Relaxed structures from a DFT study of CoCl adsorbed on Co/Si-terminated CoSi(100) precovered with 15.4 H per nm²

They can include metastable forms and reference structures, such as a clean host or a free molecule. Learned potentials proposed many of the starting structures, and made any amorphous part.

A slab (ClCo49H18Si48), relaxed in rev-vdW-DF2 with the first 48 atoms held:
116
Lattice="12.4992 0 0 -3.1248 9.3744 0 0 0 25" pbc="T T F"
Co 0 2.219 6
Co 6.25 2.219 6
Co 3.125 5.344 6
Co 9.374 5.344 6
Co 0 8.469 6
Co 6.25 8.469 6
Si 0.983 0 6.055
Si 7.232 0 6.055
Si 4.107 3.125 6.055
Si 10.357 3.125 6.055
Si 0.983 6.25 6.055
Si 7.232 6.25 6.055
Si 4.687 0.58 6.874
Si 10.937 0.58 6.874
Co 2.468 1.562 6.929
Co 8.718 1.562 6.929
Si 1.562 3.704 6.874
Si 7.812 3.704 6.874
Co -0.657 4.687 6.929
Co 5.593 4.687 6.929
Si -1.562 6.829 6.874
Si 4.687 6.829 6.874
Co 2.468 7.812 6.929
Co 8.718 7.812 6.929
Co 4.687 2.468 8.21
Co 10.937 2.468 8.21
Co 1.562 5.593 8.21
Co 7.812 5.593 8.21
Co -1.562 8.718 8.21
Co 4.687 8.718 8.21
Si 0.58 1.562 8.264
Si 6.829 1.562 8.264
Si 3.704 4.687 8.264
Si 9.954 4.687 8.264
Si 0.58 7.812 8.264
Si 6.829 7.812 8.264
Co 5.344 0 9.139
Co 11.594 0 9.139
Si 3.125 0.983 9.084
Si 9.374 0.983 9.084
Co 2.219 3.125 9.139
Co 8.469 3.125 9.139
Si 0 4.107 9.084
Si 6.25 4.107 9.084
Co -0.906 6.25 9.139
Co 5.344 6.25 9.139
Si 3.125 7.232 9.084
Si 9.374 7.232 9.084
Co 0 2.205 10.419
Co 6.257 2.21 10.418
Co 3.124 5.343 10.429
Co 9.382 5.342 10.429
Co -0.014 8.443 10.434
Co 6.235 8.464 10.438
Si 7.236 0.021 10.482
Si 4.113 3.135 10.464
Si 10.368 3.124 10.468
Si 0.992 6.245 10.485
Si 7.238 6.27 10.477
Si -2.142 9.364 10.479
Si 4.68 0.558 11.274
Si 10.92 0.573 11.284
Co 2.477 1.538 11.335
Si 1.57 3.685 11.286
Si 7.807 3.693 11.279
Co -0.607 4.661 11.339
Co 5.592 4.709 11.347
Si -1.56 6.806 11.318
Si 4.683 6.828 11.304
Co 8.733 1.581 11.371
Co 2.5 7.801 11.362
Co 8.737 7.807 11.379
Co 4.682 2.458 12.561
Co 10.991 2.472 12.64
Co 7.785 5.555 12.589
Co 4.686 8.741 12.648
Si 0.578 1.5 12.723
Si 9.955 4.622 12.66
Co 1.65 5.582 12.657
Si 0.57 7.733 12.723
Co -1.531 8.725 12.687
Si 6.783 1.557 12.771
Si 3.731 4.583 12.755
Si 6.811 7.759 12.771
Si 3.186 0.916 13.508
Si 9.4 0.968 13.541
Co 2.158 3.001 13.496
Co 8.409 3.095 13.527
Si 0.093 4.025 13.507
Si 6.266 3.984 13.479
Co -0.919 6.149 13.515
Si 3.16 7.191 13.546
Co 2.119 9.291 13.491
Co 8.343 9.317 13.509
Co 5.324 6.19 13.585
Si 9.415 7.295 13.559
H 11.322 2.943 14.108
H 1.994 6.037 14.137
H 5.077 9.223 14.116
H 7.986 5.852 14.24
H -1.139 9.145 14.151
H 6.219 7.098 14.44
H 4.566 0.511 14.715
H 10.751 0.474 14.745
H 2.554 1.982 14.671
H 8.672 1.975 14.685
H 1.368 3.5 14.709
H 5.634 5.035 14.668
H -0.52 5.057 14.666
Co 9.401 5.409 14.702
H 4.32 6.545 14.707
H 2.481 8.243 14.676
H 8.734 8.395 14.727
H 8.531 3.965 14.847
H -1.773 6.444 14.865
Cl 9.037 5.506 16.819

A slab (ClCo49H18Si48, net moment 1.6 μB), relaxed in rev-vdW-DF2 with the first 48 atoms held:
116
Lattice="12.4992 0 0 -3.1248 9.3744 0 0 0 25" pbc="T T F"
Co 0 2.219 6
Co 6.25 2.219 6
Co 3.125 5.344 6
Co 9.374 5.344 6
Co 0 8.469 6
Co 6.25 8.469 6
Si 0.983 0 6.055
Si 7.232 0 6.055
Si 4.107 3.125 6.055
Si 10.357 3.125 6.055
Si 0.983 6.25 6.055
Si 7.232 6.25 6.055
Si 4.687 0.58 6.874
Si 10.937 0.58 6.874
Co 2.468 1.562 6.929
Co 8.718 1.562 6.929
Si 1.562 3.704 6.874
Si 7.812 3.704 6.874
Co -0.657 4.687 6.929
Co 5.593 4.687 6.929
Si -1.562 6.829 6.874
Si 4.687 6.829 6.874
Co 2.468 7.812 6.929
Co 8.718 7.812 6.929
Co 4.687 2.468 8.21
Co 10.937 2.468 8.21
Co 1.562 5.593 8.21
Co 7.812 5.593 8.21
Co -1.562 8.718 8.21
Co 4.687 8.718 8.21
Si 0.58 1.562 8.264
Si 6.829 1.562 8.264
Si 3.704 4.687 8.264
Si 9.954 4.687 8.264
Si 0.58 7.812 8.264
Si 6.829 7.812 8.264
Co 5.344 0 9.139
Co 11.594 0 9.139
Si 3.125 0.983 9.084
Si 9.374 0.983 9.084
Co 2.219 3.125 9.139
Co 8.469 3.125 9.139
Si 0 4.107 9.084
Si 6.25 4.107 9.084
Co -0.906 6.25 9.139
Co 5.344 6.25 9.139
Si 3.125 7.232 9.084
Si 9.374 7.232 9.084
Co 0 2.209 10.427
Co 6.233 2.203 10.433
Co 3.124 5.334 10.421
Co 9.378 5.336 10.418
Co -0.001 8.457 10.419
Co 6.244 8.469 10.433
Si 0.991 0.003 10.484
Si 7.237 0.009 10.489
Si 4.105 3.121 10.475
Si 10.367 3.127 10.465
Si 0.994 6.257 10.48
Si 7.237 6.274 10.472
Si 4.68 0.555 11.294
Si 10.925 0.57 11.297
Si 1.562 3.686 11.287
Si 7.796 3.692 11.272
Co 5.598 4.676 11.335
Si -1.568 6.815 11.292
Si 4.689 6.815 11.294
Co 2.484 1.54 11.373
Co 8.731 1.573 11.364
Co -0.625 4.684 11.354
Co 2.515 7.799 11.352
Co 8.731 7.833 11.369
Co 10.949 2.46 12.618
Co 1.632 5.584 12.638
Co 7.785 5.574 12.566
Co -1.526 8.678 12.641
Co 4.692 2.464 12.652
Si 3.707 4.617 12.724
Si 9.941 4.63 12.652
Si 0.586 7.738 12.727
Co 4.749 8.723 12.662
Si 0.566 1.505 12.756
Si 6.813 1.525 12.754
Si 6.844 7.722 12.764
Si 9.383 0.981 13.547
Co 2.119 3.023 13.493
Co 8.385 3.103 13.523
Si 6.289 4.036 13.51
Si 0.06 4.061 13.511
Co 5.266 6.136 13.503
Co -0.896 6.186 13.492
Si 3.195 7.173 13.534
Si 9.394 7.222 13.547
Co 2.133 9.265 13.482
Si 3.182 0.916 13.55
Co 8.424 9.355 13.593
H 5.024 2.918 14.116
H 11.342 2.988 14.084
H 2.007 6.047 14.115
H -1.074 9.182 14.117
H 5.106 9.179 14.133
H -0.009 0.898 14.401
H 10.549 0.337 14.713
H 4.485 0.392 14.709
H 2.503 1.972 14.675
H 8.608 1.983 14.673
H 1.342 3.548 14.712
H -0.668 5.142 14.666
H 5.663 5.104 14.674
Co 9.333 5.344 14.699
H 4.454 6.62 14.714
H -0.604 6.988 14.703
H 2.531 8.23 14.669
H 8.723 8.338 14.73
H 8.38 3.954 14.841
Cl 9.5 5.726 16.766

A slab (ClCo49H18Si48, net moment 1.2 μB), relaxed in rev-vdW-DF2 with the first 48 atoms held:
116
Lattice="12.4992 0 0 -3.1248 9.3744 0 0 0 25" pbc="T T F"
Co 0 2.219 6
Co 6.25 2.219 6
Co 3.125 5.344 6
Co 9.374 5.344 6
Co 0 8.469 6
Co 6.25 8.469 6
Si 0.983 0 6.055
Si 7.232 0 6.055
Si 4.107 3.125 6.055
Si 10.357 3.125 6.055
Si 0.983 6.25 6.055
Si 7.232 6.25 6.055
Si 4.687 0.58 6.874
Si 10.937 0.58 6.874
Co 2.468 1.562 6.929
Co 8.718 1.562 6.929
Si 1.562 3.704 6.874
Si 7.812 3.704 6.874
Co -0.657 4.687 6.929
Co 5.593 4.687 6.929
Si -1.562 6.829 6.874
Si 4.687 6.829 6.874
Co 2.468 7.812 6.929
Co 8.718 7.812 6.929
Co 4.687 2.468 8.21
Co 10.937 2.468 8.21
Co 1.562 5.593 8.21
Co 7.812 5.593 8.21
Co -1.562 8.718 8.21
Co 4.687 8.718 8.21
Si 0.58 1.562 8.264
Si 6.829 1.562 8.264
Si 3.704 4.687 8.264
Si 9.954 4.687 8.264
Si 0.58 7.812 8.264
Si 6.829 7.812 8.264
Co 5.344 0 9.139
Co 11.594 0 9.139
Si 3.125 0.983 9.084
Si 9.374 0.983 9.084
Co 2.219 3.125 9.139
Co 8.469 3.125 9.139
Si 0 4.107 9.084
Si 6.25 4.107 9.084
Co -0.906 6.25 9.139
Co 5.344 6.25 9.139
Si 3.125 7.232 9.084
Si 9.374 7.232 9.084
Co 0 2.209 10.423
Co 6.256 2.216 10.409
Co 3.122 5.345 10.449
Co 9.379 5.334 10.415
Co -0.015 8.45 10.428
Co 6.238 8.454 10.439
Si 7.238 0.016 10.483
Si 4.112 3.136 10.459
Si 10.367 3.125 10.476
Si 0.989 6.258 10.485
Si 7.24 6.257 10.483
Si -2.143 9.37 10.475
Si 4.671 0.577 11.266
Si 10.928 0.559 11.287
Co 2.471 1.553 11.334
Si 1.567 3.683 11.3
Si 7.814 3.692 11.269
Co -0.622 4.672 11.35
Si -1.568 6.808 11.292
Si 4.689 6.816 11.324
Co 8.738 1.563 11.367
Co 5.598 4.694 11.362
Co 2.494 7.822 11.369
Co 8.744 7.798 11.367
Co 4.682 2.474 12.557
Co 10.998 2.454 12.64
Co 1.54 5.568 12.643
Co 7.87 5.552 12.615
Si 0.587 1.486 12.719
Si 3.712 4.592 12.74
Si 9.96 4.613 12.708
Si 0.572 7.759 12.738
Co -1.536 8.714 12.657
Co 4.7 8.726 12.66
Si 6.784 1.557 12.753
Si 6.824 7.742 12.757
Co 5.264 -0.001 13.494
Si 3.18 0.921 13.513
Si 9.428 0.943 13.523
Co 8.43 3.061 13.483
Si 0.022 4.032 13.541
Si 6.322 3.971 13.467
Co -0.996 6.138 13.493
Si 9.436 7.173 13.548
Co 8.371 9.272 13.492
Co 2.136 3.017 13.555
Co 5.422 6.167 13.607
Si 3.139 7.33 13.555
H 11.322 2.9 14.12
H 8.312 6.064 14.101
H -1.197 9.159 14.121
H 5.129 9.217 14.122
H 1.64 5.827 14.267
H 6.239 7.106 14.477
H 10.693 0.403 14.706
H 5.355 0.801 14.736
H 2.542 1.943 14.695
H 8.691 2.017 14.656
H 1.15 3.356 14.705
H 5.803 5.021 14.676
H -0.656 5.084 14.674
Co 3.132 5.458 14.716
H -1.776 6.64 14.714
H 8.759 8.23 14.675
H 2.273 8.405 14.706
H 8.46 3.827 14.753
H 4.498 6.388 14.901
Cl 2.873 4.849 16.721

A slab (ClCo49H18Si48, net moment 1 μB), relaxed in rev-vdW-DF2 with the first 48 atoms held:
116
Lattice="12.4992 0 0 -3.1248 9.3744 0 0 0 25" pbc="T T F"
Co 0 2.219 6
Co 6.25 2.219 6
Co 3.125 5.344 6
Co 9.374 5.344 6
Co 0 8.469 6
Co 6.25 8.469 6
Si 0.983 0 6.055
Si 7.232 0 6.055
Si 4.107 3.125 6.055
Si 10.357 3.125 6.055
Si 0.983 6.25 6.055
Si 7.232 6.25 6.055
Si 4.687 0.58 6.874
Si 10.937 0.58 6.874
Co 2.468 1.562 6.929
Co 8.718 1.562 6.929
Si 1.562 3.704 6.874
Si 7.812 3.704 6.874
Co -0.657 4.687 6.929
Co 5.593 4.687 6.929
Si -1.562 6.829 6.874
Si 4.687 6.829 6.874
Co 2.468 7.812 6.929
Co 8.718 7.812 6.929
Co 4.687 2.468 8.21
Co 10.937 2.468 8.21
Co 1.562 5.593 8.21
Co 7.812 5.593 8.21
Co -1.562 8.718 8.21
Co 4.687 8.718 8.21
Si 0.58 1.562 8.264
Si 6.829 1.562 8.264
Si 3.704 4.687 8.264
Si 9.954 4.687 8.264
Si 0.58 7.812 8.264
Si 6.829 7.812 8.264
Co 5.344 0 9.139
Co 11.594 0 9.139
Si 3.125 0.983 9.084
Si 9.374 0.983 9.084
Co 2.219 3.125 9.139
Co 8.469 3.125 9.139
Si 0 4.107 9.084
Si 6.25 4.107 9.084
Co -0.906 6.25 9.139
Co 5.344 6.25 9.139
Si 3.125 7.232 9.084
Si 9.374 7.232 9.084
Co -0.002 2.208 10.426
Co 6.25 2.207 10.418
Co 3.122 5.341 10.426
Co 9.387 5.334 10.416
Co -0.009 8.454 10.442
Co 6.242 8.463 10.438
Si 7.237 0.019 10.48
Si 4.113 3.136 10.465
Si 10.37 3.129 10.481
Si 0.992 6.246 10.468
Si 7.243 6.255 10.478
Si -2.146 9.373 10.484
Si 4.687 0.558 11.299
Si 10.929 0.571 11.291
Co 2.478 1.555 11.342
Si 1.559 3.695 11.284
Si 7.807 3.694 11.269
Co 5.607 4.704 11.346
Si -1.573 6.805 11.301
Si 4.686 6.824 11.295
Co 2.495 7.791 11.348
Co 8.735 1.576 11.372
Co -0.61 4.686 11.352
Co 8.718 7.797 11.371
Co 4.694 2.478 12.577
Co 7.872 5.545 12.617
Co -1.603 8.684 12.644
Co 4.687 8.734 12.629
Si 0.59 1.486 12.745
Co 11.004 2.467 12.653
Si 3.728 4.606 12.743
Si 9.97 4.611 12.706
Co 1.619 5.599 12.656
Si 0.565 7.749 12.681
Si 6.777 1.544 12.767
Si 6.802 7.753 12.757
Si 9.419 0.947 13.525
Si 3.185 1.053 13.521
Co 2.143 3.057 13.505
Co 8.416 3.073 13.497
Si 6.302 3.99 13.474
Si 0.062 4.054 13.538
Co -0.999 6.157 13.549
Si 3.181 7.162 13.514
Co 2.188 9.291 13.533
Co 8.354 9.277 13.504
Co 5.316 6.178 13.576
Si 9.381 7.167 13.554
H 11.357 2.923 14.129
H 8.255 6.043 14.103
H 1.944 6.056 14.128
H 5.118 9.235 14.11
H -1.461 8.929 14.275
H 6.253 7.121 14.375
H 10.703 0.429 14.72
H 8.689 2.026 14.661
H 2.564 2.18 14.727
H 1.391 3.549 14.734
H 5.659 5.013 14.659
H -0.609 5.067 14.695
H -1.978 6.481 14.705
H 4.334 6.538 14.712
H 2.597 8.213 14.673
H 8.705 8.226 14.685
Co 0.031 8.565 14.702
H 8.402 3.809 14.783
H 4.528 0.211 14.894
Cl -0.318 7.939 16.69

A slab (ClCo49H18Si48, net moment 1.2 μB), relaxed in rev-vdW-DF2 with the first 48 atoms held:
116
Lattice="12.4992 0 0 -3.1248 9.3744 0 0 0 25" pbc="T T F"
Co 0 2.219 6
Co 6.25 2.219 6
Co 3.125 5.344 6
Co 9.374 5.344 6
Co 0 8.469 6
Co 6.25 8.469 6
Si 0.983 0 6.055
Si 7.232 0 6.055
Si 4.107 3.125 6.055
Si 10.357 3.125 6.055
Si 0.983 6.25 6.055
Si 7.232 6.25 6.055
Si 4.687 0.58 6.874
Si 10.937 0.58 6.874
Co 2.468 1.562 6.929
Co 8.718 1.562 6.929
Si 1.562 3.704 6.874
Si 7.812 3.704 6.874
Co -0.657 4.687 6.929
Co 5.593 4.687 6.929
Si -1.562 6.829 6.874
Si 4.687 6.829 6.874
Co 2.468 7.812 6.929
Co 8.718 7.812 6.929
Co 4.687 2.468 8.21
Co 10.937 2.468 8.21
Co 1.562 5.593 8.21
Co 7.812 5.593 8.21
Co -1.562 8.718 8.21
Co 4.687 8.718 8.21
Si 0.58 1.562 8.264
Si 6.829 1.562 8.264
Si 3.704 4.687 8.264
Si 9.954 4.687 8.264
Si 0.58 7.812 8.264
Si 6.829 7.812 8.264
Co 5.344 0 9.139
Co 11.594 0 9.139
Si 3.125 0.983 9.084
Si 9.374 0.983 9.084
Co 2.219 3.125 9.139
Co 8.469 3.125 9.139
Si 0 4.107 9.084
Si 6.25 4.107 9.084
Co -0.906 6.25 9.139
Co 5.344 6.25 9.139
Si 3.125 7.232 9.084
Si 9.374 7.232 9.084
Co 0.003 2.212 10.438
Co 6.255 2.213 10.412
Co 3.117 5.34 10.437
Co 9.379 5.336 10.415
Co -0.011 8.447 10.426
Co 6.245 8.46 10.438
Si 7.238 0.015 10.476
Si 4.111 3.142 10.466
Si 10.367 3.135 10.482
Si 0.992 6.253 10.485
Si 7.243 6.258 10.482
Si -2.142 9.364 10.466
Si 4.683 0.567 11.263
Si 10.927 0.562 11.295
Co 2.48 1.536 11.328
Si 1.579 3.681 11.316
Si 7.81 3.704 11.268
Co 5.608 4.707 11.348
Si -1.577 6.814 11.287
Si 4.681 6.815 11.302
Co 8.72 1.577 11.366
Co -0.606 4.682 11.357
Co 2.493 7.805 11.371
Co 8.725 7.806 11.373
Co 10.928 2.432 12.628
Co 4.693 2.471 12.556
Co 7.874 5.554 12.628
Co -1.554 8.721 12.647
Co 4.692 8.718 12.629
Si 0.581 1.494 12.689
Si 6.779 1.554 12.748
Si 9.974 4.609 12.727
Co 1.635 5.595 12.682
Si 0.567 7.768 12.741
Si 3.731 4.589 12.762
Si 6.815 7.748 12.754
Si 3.209 0.878 13.478
Si 9.365 0.942 13.527
Co 2.233 2.995 13.54
Co 8.406 3.071 13.501
Si 6.299 3.996 13.472
Si 0.07 4.174 13.536
Co -1.001 6.186 13.493
Co 2.164 9.33 13.475
Co 5.324 6.18 13.585
Si 3.162 7.208 13.552
Si 9.42 7.184 13.552
Co 8.348 9.295 13.559
H 8.3 6.057 14.111
H -1.221 9.196 14.109
H 5.059 9.207 14.102
H 2.007 6.027 14.15
H 11.054 2.669 14.258
H 6.273 7.12 14.379
H 10.486 0.268 14.706
H 5.271 0.78 14.707
H 2.72 1.964 14.67
H 8.628 2.017 14.669
Co 0.049 2.306 14.705
H 5.657 5.022 14.668
H -0.613 5.27 14.715
H 4.316 6.557 14.708
H -1.714 6.701 14.735
H 8.737 8.2 14.702
H 2.396 8.265 14.659
H 8.47 3.825 14.776
H 1.453 3.257 14.91
Cl -0.289 1.644 16.684
